Calculated properties

crystal, symmetry, case, functional, remark, result
MoRh2Al (110), P4/mmm, thickness t = 4.0 Å, vdW-DF-cx, doubtful: it includes the strain energy of another functional's geometry, surface energy 2.79 J/m²
AlB3N4 (11-20), R3m, thickness t = 4.0 Å, HSE06, -, computed smallest direct gap 2.165 eV
B20 NiSi, P213, "(001) surface, 6.7 Å film", r2SCAN+rVV10, -, density of states within about 0.2 eV of the Fermi level 0.353 states/eV per atom
Cr2Nb2C3Si, P3m1, "Mn substituting for Cr (site 2 of 4), 25% Mn", PBEsol, -, density of states within about 0.4 eV of the Fermi level 0.670 states/eV per atom; spin polarisation near the Fermi level 16.66 %; net spin moment of the cell 5.298 μB; largest spin moment on one atom 2.013 μB